Calculated properties

- Si–O bond cleavage by H2O in the tin silicate cluster SiF₃-OSn(OH)₃ in aqueous solution, 3 further explicit waters, in pure water, associative path: PBE0-D3(BJ)/SMD//B3LYP-D4 (remark: this method missed its lab check; includes the metal's uptake of water; the metal may hold too few waters; forms with a further bridge, which can be much lower, were left out) Gibbs free energy of association of the separated reactants into the reactant complex at 25 °C -39.1 kJ mol⁻¹, first transition-state free energy referenced to the reactants at infinite separation (silicon–oxygen bond formation, 25 °C) -5.6 kJ mol⁻¹, ΔG(INT1, adduct) at 25 °C relative to separated reactants -13.2 kJ mol⁻¹, ΔG(separated reactants → adduct Int2) at 25 °C -28.9 kJ mol⁻¹, ΔG(TS3, 2 H transfers) vs. separated reactants at 25 °C -1.0 kJ mol⁻¹, Gibbs free energy of the third intermediate (adduct) relative to the separated reactants at 25 °C -20.2 kJ mol⁻¹
- reaction of the OH⁻ anion with WO₂(OH)–OWO₂OH (model compound for WO₃) that cleaves the W–O linkage in water, 2 further explicit waters, etchant at 1 mol/L, hydrolysis: LC-ωPBE-D3(BJ)/SMD//B3LYP-D4 (remark: this method missed its lab check; includes the metal's uptake of water; the metal may hold too few waters; forms with a further bridge, which can be much lower, were left out) Gibbs free energy of association of the separated reactants into the reactant complex at 25 °C -123.2 kJ mol⁻¹
- F⁻/NH₄⁺ etching of the Ge-H bond of the GeH₂(SiH₃)-H cluster (model for SiGe) in water, 3 further explicit waters, etchant at 1 mol/L, its parts already together, direct path with no adduct: LC-ωPBE-D3(BJ)/SMD//B3LYP-D4 (remark: this method missed its lab check) Gibbs free energy of association of the separated reactants into the reactant complex at 25 °C 31.8 kJ mol⁻¹, Gibbs energy of the activated complex minus that of the isolated reactants at 25 °C (Ge–F formation and Ge–H rupture with transfer of hydrogen) 151.6 kJ mol⁻¹, Gibbs energy ΔG of the post-reactive complex relative to the reactants at infinite separation (25 °C) 50.2 kJ mol⁻¹
- reaction of the H₂PO₄⁻ anion with Si(CH₂SiH₃)(OH)₂–NHSiH₃ (model compound for SiCN) that cleaves the Si–N linkage in water, 3 further explicit waters, etchant at 1 mol/L, associative path: r²SCAN-D4/SMD//B3LYP-D4 (remark: this method missed its lab check) Gibbs free energy of association of the separated reactants into the reactant complex at 25 °C 6.1 kJ mol⁻¹, first transition-state free energy referenced to the reactants at infinite separation (silicon–oxygen bond formation, 25 °C) 54.3 kJ mol⁻¹, Gibbs free energy of the intermediate (adduct) relative to the separated reactants at 25 °C 4.5 kJ mol⁻¹, Gibbs energy ΔG of the post-reactive complex relative to the reactants at infinite separation (25 °C) -38.4 kJ mol⁻¹
- wet-chemical oxidation of the Ge–Ge bond in the germanium model GeH(OH)₂-GeH₃ with aqueous H₂SO₅ as the oxidant, 3 further explicit waters, etchant at 1 mol/L, its parts already together, multistep oxidation: ωB97M-V/SMD//B3LYP-D4 (remark: this method missed its lab check) Gibbs free energy of association of the separated reactants into the reactant complex at 25 °C 11.3 kJ mol⁻¹, first transition-state free energy referenced to the reactants at infinite separation (germanium–oxygen bond formation, 25 °C) 33.2 kJ mol⁻¹, ΔG(INT1, adduct) at 25 °C relative to separated reactants 23.5 kJ mol⁻¹, ΔG(separated reactants → TS2) at 25 °C (H transfer) 28.9 kJ mol⁻¹, ΔG(separated reactants → adduct Int2) at 25 °C 22.1 kJ mol⁻¹, Gibbs energy ΔG of the post-reactive complex relative to the reactants at infinite separation (25 °C) -380.2 kJ mol⁻¹
- aqueous cleavage of the Sn-O bond of Sn(OH)3-OIn(OH)2(H2O) (a cluster model of an oxide of In, Ga, Zn or Sn, such as IGZO or ITO) by F⁻, 3 further explicit waters, etchant at 1 mol/L, a path on which the metal first binds the new group: ωB97M-V/C-PCM//B3LYP-D4 (remark: this method missed its lab check; includes the metal's uptake of water; the metal may hold too few waters; forms with a further bridge, which can be much lower, were left out) Gibbs free energy of association of the separated reactants into the reactant complex at 25 °C -104.9 kJ mol⁻¹, first transition-state free energy referenced to the reactants at infinite separation (tin–fluorine bond formation, 25 °C) -69.4 kJ mol⁻¹, ΔG(INT) relative to isolated reactants (bond unbroken, new metal-bound group other than H₂O, T = 25 °C) -130.2 kJ mol⁻¹, Gibbs energy ΔG of the post-reactive complex relative to the reactants at infinite separation (25 °C) -92.7 kJ mol⁻¹
- Ge–H oxidation reaction between GeH₃-H and H₂SO₅ in water, 3 further explicit waters, etchant at 1 mol/L, its parts already together, one-step oxidation: ωB97M-V/SMD//B3LYP-D4 (remark: this method missed its lab check) Gibbs free energy of association of the separated reactants into the reactant complex at 25 °C 27.8 kJ mol⁻¹, Gibbs energy ΔG of the post-reactive complex relative to the reactants at infinite separation (25 °C) -368.6 kJ mol⁻¹
- Si–N bond cleavage in Si(NHSiH₃)₂(NH₂)-NHSiH₃ (a silicon nitride cluster model) by HF₂⁻ with NH₄⁺ in aqueous solution, 3 further explicit waters, etchant at 1 mol/L, its parts already together, associative path: ωB97M-V/SMD//B3LYP-D4 (remark: this method missed its lab check) Gibbs free energy of association of the separated reactants into the reactant complex at 25 °C 3.1 kJ mol⁻¹, first transition-state free energy referenced to the reactants at infinite separation (silicon–fluorine bond formation, 25 °C) 28.4 kJ mol⁻¹, ΔG(INT1, adduct) at 25 °C relative to separated reactants -36.1 kJ mol⁻¹, ΔG(separated reactants → TS2) at 25 °C (H transfer) 1.7 kJ mol⁻¹, ΔG(separated reactants → adduct Int2) at 25 °C -0.4 kJ mol⁻¹, Gibbs energy ΔG of transition state 3 (hydrogen transfer step) with respect to infinitely separated reactants at 25 °C 11.2 kJ mol⁻¹
- oxidative attack of the ClO⁻ ion in water on the Si–Si bond of Si(OH)F-Si at a (100)-type edge of the hydrogen-terminated Si10 cage model of silicon, 3 further explicit waters, etchant at 1 mol/L, multistep oxidation: ωB97M-V/C-PCM//B3LYP-D4 (remark: this method missed its lab check) Gibbs free energy of association of the separated reactants into the reactant complex at 25 °C 8.9 kJ mol⁻¹, Gibbs free energy of the intermediate (adduct) relative to the separated reactants at 25 °C -2.4 kJ mol⁻¹, Gibbs energy of the second transition state relative to the separated reactants (Si-O forms, Si-Si breaks and O-Cl breaks, 25 °C) 13.4 kJ/mol, Gibbs energy ΔG of the post-reactive complex relative to the reactants at infinite separation (25 °C) -491.4 kJ mol⁻¹
- Ti-O bond breaking by H2O in the water-solvated TiF₃-OTi(OH)₃ cluster model of TiO₂, 3 further explicit waters, in pure water, hydrolysis: r²SCAN-D4/SMD//B3LYP-D4 (remark: this method missed its lab check; includes the metal's uptake of water; the metal may hold too few waters; forms with a further bridge, which can be much lower, were left out) Gibbs free energy of association of the separated reactants into the reactant complex at 25 °C -53.3 kJ mol⁻¹, ΔGTS relative to the free reactants for Ti–O bond scission at 25 °C -6.0 kJ mol⁻¹, Gibbs energy ΔG of the post-reactive complex relative to the reactants at infinite separation (25 °C) -20.5 kJ mol⁻¹
- the aqueous cleavage of the Si-O bond of Si(OH)3-OSi(OH)3 (a cluster model of SiO2) by H3PO4, 1 further explicit water, etchant at 1 mol/L, associative path: ωB97M-V/C-PCM//B3LYP-D4 (remark: this method missed its lab check) Gibbs free energy of association of the separated reactants into the reactant complex at 25 °C -10.5 kJ mol⁻¹, free energy of TS1 (Si–O formation with H transfer) relative to the isolated reactants at 25 °C 70.2 kJ mol⁻¹, ΔG(INT1, adduct) at 25 °C relative to separated reactants 28.8 kJ mol⁻¹, Gibbs free energy of TS2 (2 H transfers) relative to the separated reactants at 25 °C 69.8 kJ mol⁻¹, ΔG(separated reactants → adduct Int2) at 25 °C 52.4 kJ mol⁻¹, ΔG‡ for Si-O bond cleavage via TS3 measured from the separated reactants at 25 °C 60.1 kJ mol⁻¹
- Si(CF₃)(OH)₂-OSiH₃ + HF + H₃O⁺ Si-O bond-cleavage step in water, on a cluster model of a low-κ film or silane monolayer, 3 further explicit waters, etchant at 1 mol/L, its parts already together, associative path: ωB97M-V/C-PCM//B3LYP-D4 (remark: this method missed its lab check) Gibbs free energy of association of the separated reactants into the reactant complex at 25 °C 29.3 kJ mol⁻¹, free energy of TS1 (Si–F formation with H transfer) relative to the isolated reactants at 25 °C 48.2 kJ mol⁻¹, ΔG(INT1, adduct) at 25 °C relative to separated reactants 37.4 kJ mol⁻¹, ΔG(separated reactants → adduct Int2) at 25 °C 32.7 kJ mol⁻¹, ΔG‡ for Si-O bond cleavage via TS3 measured from the separated reactants at 25 °C 36.6 kJ mol⁻¹, Gibbs energy ΔG of the post-reactive complex relative to the reactants at infinite separation (25 °C) 22.0 kJ mol⁻¹
- aqueous cleavage of the Si-Si bond of Si(OH)3-SiH2PH2 (a cluster model of phosphorus-doped silicon) by water, 3 further explicit waters, in pure water, associative path: PBE0-D3(BJ)/SMD//B3LYP-D4 (remark: this method missed its lab check) Gibbs free energy of association of the separated reactants into the reactant complex at 25 °C 7.4 kJ mol⁻¹, ΔG(INT1, adduct) at 25 °C relative to separated reactants 56.1 kJ mol⁻¹, Gibbs energy ΔG of the second TS (silicon–silicon bond cleavage and hydrogen transfer) relative to the separate reactants at 25 °C 91.8 kJ mol⁻¹, relative Gibbs energy ΔG of INT2 (bond cleaved, incoming group bound to the central atom, 25 °C, separated reactants as zero) 61.7 kJ mol⁻¹, Gibbs energy ΔG of the post-reactive complex relative to the reactants at infinite separation (25 °C) -80.6 kJ mol⁻¹
- the aqueous oxidation of the Ge-H bond of GeH(SiH3)2-H (a cluster model of SiGe) by H2O2 with NH3, 3 further explicit waters, etchant at 1 mol/L, its parts already together, one-step oxidation: LC-ωPBE-D3(BJ)/SMD//B3LYP-D4 (remark: this method missed its lab check) Gibbs free energy of association of the separated reactants into the reactant complex at 25 °C 27.3 kJ mol⁻¹, activation Gibbs energy ΔG‡ with respect to separated reactants, Ge–O and H–O bonds forming, Ge–H and O–O bonds breaking, H transfer, 25 °C 173.5 kJ mol⁻¹, Gibbs energy ΔG of the post-reactive complex relative to the reactants at infinite separation (25 °C) -330.3 kJ mol⁻¹
- Si-C bond breaking by acid hydrolysis (H₃O⁺, aqueous) in the Si(OH)₃-CH₃ cluster model of a low-dielectric-constant organosilicate, 4 further explicit waters, etchant at 1 mol/L, dissociative path: ωB97M-V/C-PCM//B3LYP-D4 (remark: this method missed its lab check; probably too high, as the hydronium must stay beside the bond) Gibbs free energy of association of the separated reactants into the reactant complex at 25 °C 17.9 kJ mol⁻¹, Gibbs energy of the first intermediate relative to the separated reactants (with the bond broken and nothing in its place, 25 °C) 118.1 kJ/mol, relative Gibbs free energy of intermediate 2 at 25 °C (bond broken and not replaced, separated reactants = 0) 131.8 kJ mol⁻¹, Gibbs energy ΔG of the post-reactive complex relative to the reactants at infinite separation (25 °C) -63.1 kJ mol⁻¹
- reaction of InCl₂(H₂O)–OIn(OH)₂(H₂O) (model compound for In₂O₃) with HF and the H₃O⁺ ion that cleaves the In–O linkage in water, 3 further explicit waters, etchant at 1 mol/L, its parts already together, a path on which the metal first binds the new group: PBE0-D3(BJ)/SMD//B3LYP-D4 (remark: this method missed its lab check; a structure keeps a stray imaginary mode; includes the metal's uptake of water; the metal may hold too few waters; forms with a further bridge, which can be much lower, were left out) Gibbs free energy of association of the separated reactants into the reactant complex at 25 °C -90.8 kJ mol⁻¹
- H₂SO₅ oxidation of the Si–H bond in Si(OSiH₃)₂(SiH₃)-H in water (cluster model of native oxide on Si), 3 further explicit waters, etchant at 1 mol/L, its parts already together, multistep oxidation: LC-ωPBE-D3(BJ)/SMD//B3LYP-D4 (remark: this method missed its lab check) Gibbs free energy of association of the separated reactants into the reactant complex at 25 °C 30.2 kJ mol⁻¹, first transition-state Gibbs energy referenced to infinitely separated reactants (silicon–oxygen bond formation and 3 hydrogen transfers, 25 °C) 81.9 kJ mol⁻¹, second-transition-state Gibbs free energy relative to the reactant asymptote, H-O forms, Si-H breaks, O-O breaks and 3 H transfers, 25 °C 129.1 kJ mol⁻¹, Gibbs energy ΔG of the post-reactive complex relative to the reactants at infinite separation (25 °C) -447.5 kJ mol⁻¹
- cleavage of the Si–O bond in the Sn silicate model cluster SiF₃-OSn(OH)₃ by aqueous HF in the presence of H₃O⁺, 3 further explicit waters, etchant at 1 mol/L, its parts already together, associative path: ωB97M-V/SMD//B3LYP-D4 (remark: this method missed its lab check; includes the metal's uptake of water; the metal may hold too few waters; forms with a further bridge, which can be much lower, were left out) Gibbs free energy of association of the separated reactants into the reactant complex at 25 °C -64.6 kJ mol⁻¹, free energy of TS1 (Si–F formation with H transfer) relative to the isolated reactants at 25 °C -42.6 kJ mol⁻¹, ΔG(INT1, adduct) at 25 °C relative to separated reactants -68.3 kJ mol⁻¹, ΔG(separated reactants → TS2) at 25 °C (H transfer) -48.2 kJ mol⁻¹, ΔG(separated reactants → adduct Int2) at 25 °C -60.1 kJ mol⁻¹, G_rel of the 3rd TS (Si-O bond-forming step, T = 25 °C, zero at separated reactants) -49.2 kJ mol⁻¹
- hydrolytic cleavage of the Si-O linkage of Si(CH₂NH₂)(OH)₂-OSiH₃ in neutral water (cluster model, low-k film or silane monolayer), 3 further explicit waters, in pure water, associative path: r²SCAN-D4/SMD//B3LYP-D4 (remark: this method missed its lab check) Gibbs free energy of association of the separated reactants into the reactant complex at 25 °C -14.3 kJ mol⁻¹, free energy of TS1 (Si–O formation with H transfer) relative to the isolated reactants at 25 °C 38.2 kJ mol⁻¹, Gibbs free energy of the intermediate (adduct) relative to the separated reactants at 25 °C 4.5 kJ mol⁻¹, ΔG_TS2 relative to the free reactants (Si-O breaking, T = 25 °C) 28.7 kJ mol⁻¹, Gibbs energy ΔG of the post-reactive complex relative to the reactants at infinite separation (25 °C) -15.7 kJ mol⁻¹
- reaction of the HF₂⁻ anion with InF₂(H₂O)–OIn(OH)₂(H₂O) (model compound for In₂O₃) that cleaves the In–O linkage in water, 3 further explicit waters, etchant at 1 mol/L, a path on which the metal first binds the new group: PBE0-D3(BJ)/SMD//B3LYP-D4 (remark: this method missed its lab check; includes the metal's uptake of water; the metal may hold too few waters; forms with a further bridge, which can be much lower, were left out) Gibbs free energy of association of the separated reactants into the reactant complex at 25 °C -66.9 kJ mol⁻¹, first transition-state free energy referenced to the reactants at infinite separation (indium–fluorine bond formation, 25 °C) -27.5 kJ mol⁻¹, third-intermediate free energy relative to infinitely separated reactants (non-water ligand added to the metal, bond still intact, T = 25 °C) -42.3 kJ mol⁻¹
- the aqueous cleavage of the Sn-O bond of SnF3-OSn(OH)3 (a cluster model of SnO2) by H2O2 (keeping its O-O bond), 3 further explicit waters, etchant at 1 mol/L, a path on which the metal first binds the new group: ωB97M-V/C-PCM//B3LYP-D4 (remark: this method missed its lab check; includes the metal's uptake of water; the metal may hold too few waters; forms with a further bridge, which can be much lower, were left out) Gibbs free energy of association of the separated reactants into the reactant complex at 25 °C -153.4 kJ mol⁻¹, first transition-state free energy referenced to the reactants at infinite separation (tin–oxygen bond formation, 25 °C) -115.0 kJ mol⁻¹, Gibbs free energy at 25 °C of intermediate Int1 (after the metal binds a new ligand other than water, before bond cleavage) referenced to the infinitely separated reactants -140.1 kJ mol⁻¹, Gibbs free energy of TS2 (2 H transfers) relative to the separated reactants at 25 °C -103.8 kJ mol⁻¹, relative free energy of the bond-intact second intermediate bearing a new non-aqua ligand on the metal (25 °C, sum of isolated reactants set to zero) -160.4 kJ mol⁻¹, ΔG‡ for Sn-O bond cleavage via TS3 measured from the separated reactants at 25 °C -103.9 kJ mol⁻¹